First-principles data

We ran r2SCAN+rVV10 on a surface Ga atom (bonded to 3 O, and to C of the adsorbate; 1.2 Å below the adsorbate-free surface's top heavy atom) beside intact adsorbed CF2 on bare amorphous InGaZnO4 (coverage 0.86 per nm²) (remark: one small patch, and a learned potential made the glass; at best metastable, as a reacted form is lower; a bond of the surface opens) and found that its shortest bond length Ga-O is 1.86 Å, its longest bond length Ga-O is 1.91 Å and its bond length Ga-C (to the adsorbate) is 2.02 Å. When a surface Ga atom (bonded to 5 O; 1.7 Å below the adsorbate-free surface's top heavy atom) beside the adsorbed product of the step HfCl4 → HfCl3* + Cl* on bare β-Ga2O3(010) (coverage 0.73 per nm²) is calculated with r2SCAN+rVV10 (remark: the surface is metastable, as it has a lower form; the product may have lower forms), the shortest bond length Ga-O is 1.85 Å and the longest bond length Ga-O is 2.07 Å.